Calculated properties

crystal & case & functional & remark & trap energy E$_T$ − E$_V$ for the +2/+1 transition, with respect to the a-InGaZn$_4$O$_7$ valence band [eV] \\
\hline
defect complex V_O + 2 H near the heterointerface of an amorphous HfO$_2$ film on amorphous InGaZn$_4$O$_7$ & 0.9 Å into the amorphous InGaZn4O7 from interface 2 & TASK & one site in one model; one charge is only metastable; a nearby site is lower; a lower state of another sort isn't counted; includes a wider rearrangement of the stack; the same calculation in HSE06 missed its lab check & 4.35 \\